DFT results

The (010) surface of TaMn2B4 (Immm) (7.8 Å film) was studied in MACE-MPA-0 (machine-learned potential), where its γ_surf equals 3.22 J/m2.
Within LDA, a (110)-oriented surface of RhWV2 (P4/mmm) (6.4 Å film) (remark: doubtful: it includes the strain energy of another functional's geometry) is found to have a γ_surf of 3.14 J/m2.
Within r²SCAN, the (100) surface of TiPd2Au4 (C2/m) (9.0 Å film) is found to have a γ_surf of 1.44 J/m2.
Within HSE06, a (010)-oriented surface of PbGe2F6 (C2/m) (13.9 Å film) (remark: doubtful: it includes the strain energy of another functional's geometry) is found to have a γ_surf of -0.02 J/m2.
A (010)-oriented surface of Sn2InAg3 (Cmcm) (8.5 Å film) was studied in HSE06 (remark: doubtful: it includes the strain energy of another functional's geometry), where its γ_surf equals 0.70 J/m2.
A (11-20)-oriented surface of PtSrO3 (R-3) (5.5 Å film) was studied in PBEsol, where its γ_surf equals 1.05 J/m2.
Within PBEsol, a (010)-oriented surface of Bi3SbTe2 (C2/c) (13.9 Å film) is found to have a γ_surf of 0.35 J/m2.
Within r²SCAN, a (100)-oriented surface of Zn4PdPt (C2/m) (16.2 Å film) is found to have a γ_surf of 1.03 J/m2.
Within MACE-MPA-0 (machine-learned potential), a (001)-oriented surface of In2Ag2Au3 (C2/m) (12.9 Å film) is found to have a γ_surf of 0.72 J/m2.
A (11-20)-oriented surface of AlGaTa4C2 (P-6m2) (4.6 Å film) was studied in PET-OMAD-S (machine-learned potential), where its γ_surf equals 2.82 J/m2.
The (010) surface of MgCdZnTe3 (Imm2) (6.7 Å film) was studied in PET-OMAD-S+D3(BJ) (machine-learned potential), where its γ_surf equals 0.54 J/m2.
A (110)-oriented surface of B2 CuGd (7.3 Å film) was studied in HSEsol (remark: doubtful: it includes the strain energy of another functional's geometry), where its γ_surf equals 1.14 J/m2.